DFT results

| Crystal | Space group | Theory | Remark | Magnetization M [Bohr magnetons per atom] |
|---|---|---|---|---|
| Yb5Ge3 | P63/mcm | r2SCAN meta-GGA | the magnetic order is undecided | 0.22 |
| Cs2NaGaAs2 | Ibam | HSEsol | - | 0.00 |
| MgMn2Ni6 | Fmmm | r2SCAN+rVV10 | - | 1.20 |
| RbVTe2 | P-3m1 | DFT (PBE) | - | 0.50 |
| La3Lu5O12 | Pm | DFT (PBE) | - | 0.00 |
| K2AgZnF6 | I4/m | r2SCAN+rVV10 | - | 0.00 |
| CuF3 | Fd-3m | r2SCAN meta-GGA | - | 0.00 |
| BaCuScSe3 | C2/m | vdW-DF3-opt2 | - | 0.00 |